Computed values

Mg2VO3 [Immm] by r2SCAN => bulk modulus 175 GPa
orthorhombic ordered Mg₀.₇₅Zn₀.₂₅O [Cmmm, orthorhombic] by r2SCAN => bulk modulus 173 GPa
Sm2HfN3 [C2/m] by r2SCAN => bulk modulus 194 GPa
K4PbF6 [R-3c] by r²SCAN+rVV10 => bulk modulus 30 GPa
cubic Cu₂Ti₃O [P4₁32, cubic] by r2SCAN => bulk modulus 164 GPa
orthorhombic GaSc₄S₂ [Cmcm, orthorhombic] by r2SCAN => bulk modulus 91 GPa
Li2Ba2AgAsTe2 [P63/mmc] by r²SCAN+rVV10 => bulk modulus 38 GPa
rhombohedral RuTh₁₃SrS₁₃ [R3, rhombohedral] by r²SCAN+rVV10 => bulk modulus 113 GPa